Computed values

Formula  Symmetry  Functional  Remark  Result
rhombohedral Bi₂Se₂S  R3m, no. 160  r2SCAN and r2SCAN+rVV10  signs depend on the cell's orientation  ions' part of the Pockels coefficient (r33) -2.45 pm/V; ions' part of the Pockels coefficient (r51) -0.52 pm/V; ions' part of the Pockels coefficient (r13) 0.23 pm/V; ions' part of the Pockels coefficient (r22) 1.26 pm/V
orthorhombic sodium trithiophosphate (Na₃POS₃)  Cmc2₁, no. 36  DFT (r2SCAN)  signs depend on the cell's orientation  ions' part of the Pockels coefficient (r51) -0.52 pm/V; ions' part of the Pockels coefficient (r42) -0.97 pm/V; ions' part of the Pockels coefficient (r13) 0.07 pm/V; ions' part of the Pockels coefficient (r23) 0.11 pm/V; ions' part of the Pockels coefficient (r33) -0.08 pm/V
tetragonal Y₂Cu₂O₂SeS  P4mm, no. 99  DFT (r2SCAN)  signs depend on the cell's orientation  ions' part of the Pockels coefficient (r51) 0.86 pm/V; ions' part of the Pockels coefficient (r33) 0.75 pm/V; ions' part of the Pockels coefficient (r13) 0.18 pm/V
triclinic AgIn₃Se₅ (silver indium selenide)  P1, no. 1  r2SCAN and r2SCAN+rVV10  signs depend on the cell's orientation  ions' part of the Pockels coefficient (r62) -0.96 pm/V; ions' part of the Pockels coefficient (r21) -0.83 pm/V; ions' part of the Pockels coefficient (r53) 1.26 pm/V; ions' part of the Pockels coefficient (r41) 0.64 pm/V; ions' part of the Pockels coefficient (r63) 0.68 pm/V; ions' part of the Pockels coefficient (r31) 0.87 pm/V
Ga2SnO4  Ama2  DFT (r2SCAN)  signs depend on the cell's orientation  ions' part of the Pockels coefficient (r51) 7.18 pm/V; ions' part of the Pockels coefficient (r42) 2.48 pm/V; ions' part of the Pockels coefficient (r33) 1.03 pm/V; ions' part of the Pockels coefficient (r13) 1.69 pm/V; ions' part of the Pockels coefficient (r23) 1.56 pm/V
tetragonal ordered Hf₀.₅Zr₀.₅SiO₄  I-4m2, no. 119  DFT (r2SCAN)  signs depend on the cell's orientation  ions' part of the Pockels coefficient (r51) 0.15 pm/V; ions' part of the Pockels coefficient (r13) -0.06 pm/V
tetragonal Rb₄CdV₅O₁₅Cl  P4, no. 75  DFT (r2SCAN)  signs depend on the cell's orientation  ions' part of the Pockels coefficient (r51) -2.10 pm/V; ions' part of the Pockels coefficient (r13) -1.30 pm/V; ions' part of the Pockels coefficient (r33) -0.97 pm/V; ions' part of the Pockels coefficient (r41) -0.49 pm/V
tetragonal barium tritelluride (BaTe₃)  P-42₁m, no. 113  r2SCAN and r2SCAN+rVV10  signs depend on the cell's orientation  ions' part of the Pockels coefficient (r63) 4.17 pm/V; ions' part of the Pockels coefficient (r41) 0.38 pm/V